Computed values

r²SCAN+rVV10 gives C16S2Te (space group P1, No. 1) a mean atomic volume of 12.8 Å^3/atom.